{"compound": "HoAlO3 (holmium aluminate)", "space_group": "Pnma, orthorhombic", "method": "r²SCAN", "mean Bader basin volume (Ho) [Å³]": 12.2, "mean Bader basin volume (Al) [Å³]": 3.1, "mean Bader basin volume (O) [Å³]": 11.7}
{"compound": "RbBi2CuBr8 (rubidium bismuth copper bromide)", "space_group": "P-1, triclinic", "method": "r2SCAN+rVV10", "band centre from the valence band top (filled shells, Cu 3d) [eV]": -0.39, "electrons per atom (filled shells, Br 4p)": 5.4, "band centre from the valence band top (filled shells, Br 4p) [eV]": -2.69}
{"compound": "Sm2PdGa12", "space_group": "P4/nbm", "method": "r²SCAN", "states at the Fermi level per eV per atom of its element (Sm 5d)": 0.36, "states at the Fermi level per eV per atom of its element (Pd 4d)": 0.11, "states at the Fermi level per eV per atom of its element (Ga 4s)": 0.055, "states at the Fermi level per eV per atom of its element (Ga 4p)": 0.16}
{"compound": "TlCeF6 (thallium cerium fluoride)", "space_group": "Fm-3m, cubic", "method": "r²SCAN", "energy above hull [meV/atom]": 157, "cohesive energy [eV/atom]": 4.52, "density [g/cm³]": 4.15, "formation energy with spin-orbit coupling [eV/atom]": -3.088}
{"compound": "La-Ru-In compound La4RuIn12", "space_group": "Im-3m, cubic", "method": "r²SCAN", "electrons per atom (filled shells, La 5d)": 2.4, "band centre from the Fermi level (filled shells, La 5d) [eV]": -2.05, "electrons per atom (filled shells, La 4f)": 0.1, "band centre from the Fermi level (filled shells, La 4f) [eV]": -1.14, "electrons per atom (filled shells, Ru 4d)": 7.6, "band centre from the Fermi level (filled shells, Ru 4d) [eV]": -1.69}
{"compound": "Ba2AgOsO6 (barium silver osmium oxide)", "space_group": "I4/m, tetragonal", "method": "r²SCAN", "electron mass (in the ab plane) [m_e]": 3.8, "electron mass (along c) [m_e]": 3.4}
{"compound": "Hf-Nb-Ga compound Hf3NbGa2", "space_group": "Cmmm, orthorhombic", "method": "r²SCAN", "field gradient Vzz (Nb) [×10²¹ V/m²]": 5.49, "field gradient's asymmetry (Nb)": 0.36, "quadrupole coupling size (Nb) [MHz]": 42.5, "highest NQR line (Nb) [MHz]": 7.00, "field gradient Vzz (Ga) [×10²¹ V/m²]": 1.80, "field gradient's asymmetry (Ga)": 0.06}
{"compound": "Ag4Zn8Ge (silver zinc germanide)", "space_group": "Pmm2, orthorhombic", "method": "r²SCAN", "states at the Fermi level [per eV per atom]": 0.28}
{"compound": "CdAl2B28", "space_group": "P1", "method": "r2SCAN shifted to the HSE06 gap", "refractive index at 589 nm (at 36° from c)": 3.26, "refractive index at 589 nm (nearly perpendicular to the bc plane)": 3.32, "refractive index at 589 nm (at 23° from b)": 3.42}
{"compound": "LiZnI3 (lithium zinc iodide)", "space_group": "P-1, triclinic", "method": "r2SCAN+rVV10", "electron effective mass [electron masses]": 0.77}
{"compound": "SrNiPN", "space_group": "P4/nmm, tetragonal", "method": "r²SCAN", "states at the Fermi level per eV per atom of its element (Sr 4d)": 0.13, "states at the Fermi level per eV per atom of its element (Ni 3d)": 0.70, "states at the Fermi level per eV per atom of its element (P 3p)": 0.32, "states at the Fermi level per eV per atom of its element (N 2p)": 0.26}
{"compound": "Sc8As3NS3", "space_group": "R-3m", "method": "r²SCAN", "interband ε2 (3 eV)": 9.2, "interband ε2 (5 eV)": 6.7}
{"compound": "BaSrP2O7", "space_group": "Pnma", "method": "r²SCAN", "hole mass (along b) [m_e]": 3.2, "hole mass (along a) [m_e]": 3.3}
{"compound": "Mg2Pb", "space_group": "Pnma", "method": "r²SCAN", "interband ε2 (0.5 eV)": 11, "interband ε2 (0.75 eV)": 11, "interband ε2 (1 eV)": 18, "interband ε2 (1.25 eV)": 23, "interband ε2 (1.5 eV)": 31, "interband ε2 (2 eV)": 45}
{"compound": "In6IrO12 (indium iridium oxide)", "space_group": "R-3, rhombohedral", "method": "r²SCAN", "sizes of spin moments (with spin-orbit coupling, Ir) [μB]": 1.06}
{"compound": "Ir2Al2Si (iridium aluminum silicide)", "space_group": "P-3m1, trigonal", "method": "r²SCAN", "calculated band gap [eV]": 0.00}